Compound  Symmetry  System  Method  Remark  Result
zinc-blende SiGe  -  vacancy–B complex (V_Si–B_Si), an ordered alloy, charge 0, spin 1/2, about Cs symmetry, nucleus: Ge with 4 Si at 2.40 to 2.41 Å, 4.0 Å from the atom with the most spin, mean of 2 alike  hybrid DFT (HSE06)  -  atomic spin population (Voronoi partitioning) 0.035 electrons; spin-up minus spin-down s occupation in the atom's PAW sphere 0.003 electrons; local p-channel spin population (PAW-sphere projection) 0.019 electrons; d-projected spin magnetization within the atom's PAW sphere 0.001 electrons
β-Si3N4  -  vacancy–vacancy complex (V_Si–V_N), charge 0, spin 1/2, on the N site with 3 Si at a mean 1.73 Å, about Cs symmetry, nucleus: Si with 4 N at 1.62 to 1.78 Å, 3.39 Å from the atom with the most spin, mean of 2 alike  r2SCAN on HSE06 geometries  -  atomic spin population (Voronoi partitioning) 0.001 electrons
HfO2  Pca21  vacancy of Hf, charge -3, spin 1/2, about C1 symmetry, nucleus: Hf with 7 O at 2.03 to 2.26 Å, 3.2 Å from the atom with the most spin  hybrid DFT (HSE06)  this charge is never the stable one; the electron may be partly the host's own  atomic spin population (Voronoi partitioning) -0.003 electrons; d-projected spin magnetization within the atom's PAW sphere -0.002 electrons
gallium phosphide (GaP)  -  Ga interstitial (Ga_i), charge +2, spin 1/2, about Td symmetry, nucleus: P with 4 Ga at 2.33 to 2.37 Å, 4.57 Å from the atom with the most spin, mean of 12 alike  hybrid DFT (HSE06)  -  atomic spin population (Voronoi partitioning) 0.006 electrons; spin-up minus spin-down s occupation in the atom's PAW sphere 0.001 electrons; local p-channel spin population (PAW-sphere projection) 0.003 electrons
α-quartz SiO2  P3221  As on Si's site next to interstitial F, charge -1, spin 1/2, about C1 symmetry, nucleus: Si with 4 O at 1.59 to 1.63 Å, 3.04 Å from the atom with the most spin  DD-PBE0 on HSE06 geometries  this charge is never the stable one  atomic spin population (Voronoi partitioning) 0.000 electrons
4H-SiC  -  interstitial Co (Co_i), 4H polytype, charge +1, spin 1, about C3v symmetry, nucleus: Si with 4 C at 1.86 to 1.93 Å and 1 Co at 2.52 Å, 2.52 Å from the atom with the most spin, mean of 3 alike  hybrid DFT (HSE06)  -  atomic spin population (Voronoi partitioning) 0.002 electrons; spin-up minus spin-down s occupation in the atom's PAW sphere 0.002 electrons; local p-channel spin population (PAW-sphere projection) 0.003 electrons
diamond cubic Si  Fd-3m  Au on Si's site next to B on Si's site, charge 0, spin 1, about C1 symmetry, nucleus: Si with 4 Si at 2.35 to 2.39 Å, 3.6 Å from the atom with the most spin, mean of 2 alike  r2SCAN on HSE06 geometries  the ground state is unsure  atomic spin population (Voronoi partitioning) 0.050 electrons
Si2N2O  Cmc2_1, No. 36  Al dopant on a Si site (Al_Si), charge +1, spin 1, about C1 symmetry, nucleus: Si with 1 O at 1.60 Å and 3 N at 1.70 to 1.77 Å, 1.77 Å from the atom with the most spin, mean of 2 alike  r2SCAN on HSE06 geometries  -  atomic spin population (Voronoi partitioning) -0.007 electrons